Simulation summary

- the reactant complex of the gas-phase ligand exchange GeH3Cl + AlH3 → GeH4 + AlH2Cl, singlet: r²SCAN-D4//ωB97X-D3(BJ) (remark: not checked against measurements) H − H(separated reactants) at 298 K -44.3 kJ/mol
- pre-reaction complex of the gas-phase protolysis W(OH)₂Cl₃ + H₂O → W(OH)₃Cl₂ + HCl, doublet spin state: PBE0-D3(BJ)//ωB97X-D3(BJ) (remark: not checked against measurements; strong spin-orbit coupling is left out) H − H(separated reactants) at 298 K -63.4 kJ/mol